Calculated properties

Q: What does DFT (LDA) give for Co_Ni in LaNi2Ga intermetallic (space group R-3m, no. 166) (1 in 16)?
A: The density of states within about 0.4 eV of the Fermi level is 0.745 states/eV per atom.

Task: estimate the AM05 result for the (11-20) surface plane of YNi2Ga intermetallic (space group R-3m, no. 166) (12.3 Å film).
Answer: work function 3.73 eV

Q: What does DFT-r2SCAN give for Si_In in La3InO (lanthanum indium oxide) (space group R-3m, no. 166) (1 in 7)?
A: The lattice constant a is 7.163 Å, the lattice constant c is 8.774 Å, the mean distance from the doped site to its 12 nearest neighbours is 3.519 Å and the change in volume per atom is -1.161 %.

Task: estimate the HSE12s result for the (001) surface plane of MnGa12 intermetallic (space group Im-3, no. 204) (3.7 Å film) (remark: doubtful: it includes the strain energy of another functional's geometry).
Answer: surface energy 0.48 J/m2

Q: What does r²SCAN+D3(BJ)-ATM+SOC give for the (001) surface plane of KGaH2 (potassium gallium hydride) (space group Cmcm, no. 63) (18.0 Å film)?
A: The ionization energy is 2.77 eV.

Q: What does DFT-HSE06 give for Co substituting for V in A15 V3Pd (space group Pm-3n) (1 in 24)?
A: The substitution energy is 1.02 eV.

Task: estimate the vdW-DF3-opt2 result for the (11-20) surface plane of delafossite ScCuO2 (space group R-3m, no. 166) (9.6 Å film).
Answer: ionization energy 4.72 eV

Task: estimate the TASK result for the (010) surface of Tl3Cd2I7 (space group Pbam) (22.1 Å film).
Answer: electron affinity 2.95 eV

Q: What does MS-B86bl give for the (100) surface plane of TiAu4 intermetallic (space group I4/m, no. 87) (9.7 Å film)?
A: The work function is 4.92 eV.

Q: What does DFT-r2SCAN give for V_Sb× (site 3 of 3) in a sheet of BiSb3SeTe5 (20-atom cell) (remark: doubtful)?
A: The work function is 4.38 eV.

Task: estimate the DFT-HSE06 result for Te_Se (site 6 of 6) in TiMo2Se6 (titanium molybdenum selenide) (space group P3m1, no. 156) (1 in 24) (remark: doubtful: it includes the strain energy of another functional's geometry).
Answer: substitution energy 0.61 eV

Task: estimate the DFT-r2SCAN result for a 2D sheet of Hf2TiSe2Te4.
Answer: lattice constant a 3.852 Å, lattice constant b 20.06 Å and height between the outermost atoms 3.620 Å

Q: What does DFT-r2SCAN give for a (110) surface slab of Hf3MoRu2 intermetallic (about 11 Å thick, with Fe for the outermost Ru)?
A: The density of states within about 0.2 eV of the Fermi level is 0.736 states/eV per atom, the spin polarisation near the Fermi level is -26.17 % and the largest spin moment on one atom is 2.592 μB.

Task: estimate the DFT-r2SCAN result for the (10-11) surface plane of Nb6Mn7 intermetallic (space group R-3m, no. 166) (12.4 Å film) (remark: doubtful).
Answer: work function 4.12 eV

Task: estimate the mBEEF result for Ni_Fe in Sc3FeSi3 (scandium iron silicide) (space group C2/m, no. 12) (1 in 6) (remark: doubtful: it includes the strain energy of another functional's geometry).
Answer: substitution energy -0.78 eV

Task: estimate the vdW-DF2 result for the (110) surface of Mg4La2PtAg (space group Amm2) (7.8 Å film) (remark: doubtful: it includes the strain energy of another functional's geometry).
Answer: surface energy 1.04 J/m2

Task: estimate the DFT-PBEsol result for F_O (6-fold site) in Ba2EuTaO6 (barium europium tantalum oxide) (space group I4/m, no. 87) (1 in 18).
Answer: lattice constant a 5.968 Å, lattice constant c 8.642 Å, mean distance from the doped site to its nearest neighbour 2.225 Å and change in volume per atom 1.570 %

Q: What does DFT-PBEsol give for HfZrIr6Ge8 (hafnium zirconium iridium germanide) (space group Cm, no. 8)?
A: The volume is 16.4 Å³/atom.

Task: estimate the DFT (LDA) result for Re_Al in B3 aluminium antimonide (1 in 16).
Answer: substitution energy 3.99 eV

Q: What does DFT-HSE06 give for a (0001) surface slab of Pt2Cu intermetallic (about 13 Å thick)?
A: The work function is 5.75 eV.

Q: What does HSE12 give for the (100) surface plane of Ag2Zn8Ga intermetallic (space group C2/m, no. 12) (6.7 Å film)?
A: The density of states within about 0.2 eV of the Fermi level is 0.225 states/eV per atom.

Task: estimate the DFT-r2SCAN result for Pd3Cu2 (space group P4/mmm).
Answer: formation energy -0.09 eV/atom

Task: estimate the DFT-HSE06 result for MgZnSe2 (magnesium zinc selenide) (space group Pmc2_1, no. 26).
Answer: volume 24.8 Å³/atom

Q: What does DFT-r2SCAN give for Cd_In in Pt2InS3 (platinum indium sulfide) (space group P-3m1, no. 164) (16.7% Cd)?
A: The lattice constant a is 7.216 Å, the lattice constant c is 5.160 Å, the mean distance from the doped site to its 6 nearest neighbours is 2.845 Å and the change in volume per atom is -0.999 %.

Task: estimate the MS1 result for Rb5AgAs2 (rubidium silver arsenide) (space group R-3m, no. 166).
Answer: mean electron effective mass 0.22 m_e

Task: estimate the DFT (LDA) result for In_Al (site 3 of 4) in TiNi2Al5 intermetallic (space group P2/m, no. 10) (1 in 20) (remark: doubtful: it includes the strain energy of another functional's geometry).
Answer: substitution energy 0.90 eV

Task: estimate the DFT-r2SCAN result for the (111) surface plane of Sc6Sn2O (scandium tin oxide) (space group Fm-3m, no. 225) (15.3 Å film).
Answer: density of states within about 0.2 eV of the Fermi level 1.248 states/eV per atom

Q: What does DFT-PBEsol give for vanadium substituting for Cu (site 1 of 2) in kesterite copper zinc tin selenide (space group I-4, no. 82) (1 in 8) (remark: doubtful: the moment doesn't fit the electron count, so bands are partly filled on this k-mesh)?
A: The net spin moment of the cell is 2.442 μB and the largest spin moment on one atom is 2.035 μB.

Task: estimate the DFT-HSE06 result for Cd_Sc in ScNi2AsO6 (space group R3, no. 146) (1 in 4).
Answer: computed widest gap near the Fermi level 2.023 eV, computed gap between filled and empty levels 1.360 eV, net spin moment of the cell 1 μB and largest spin moment on one atom 1.696 μB

Task: estimate the DFT-HSE06 result for Br substituting for Se in Hf6CoSe2 (space group P31m) (1 in 6).
Answer: substitution energy 2.62 eV

Task: estimate the r²SCAN+rVV10 result for Sn_Si in Ge3Si (space group Pmmn, no. 59) (25% Sn).
Answer: computed widest gap near the Fermi level 0.239 eV and computed gap between filled and empty levels 0.239 eV

Task: estimate the DFT-PBEsol result for Au_Nb in A15 niobium-three-tin (1 in 24).
Answer: substitution energy -0.17 eV